| formula | space group | system | method | result |
|---|---|---|---|---|
| Y2Cr2CSi2 | C2/m | (100) surface, 12.8 Å film | optPBE-vdW | magnetization M 0.4 μ_B/atom |
| Ta5WMo4 | P4/mmm | (110) surface, 9.0 Å film | HISS | work function Φ 4.9 eV |